Calculated properties

Compound & Symmetry & Theory & HSE06 band gap reduction on ferromagnetic spin alignment [eV] & HSE06 band gap E$_g$ for ferromagnetic ordering [eV] \\
\hline
orthorhombic cesium ruthenate(VI) (Cs$_2$RuO$_4$) & Pnma, No. 62 & HSE06 & 0.18 & 2.50 \\
BiMn2O2(AsO4) & Pnma & HSE06 & 0.45 & 2.67 \\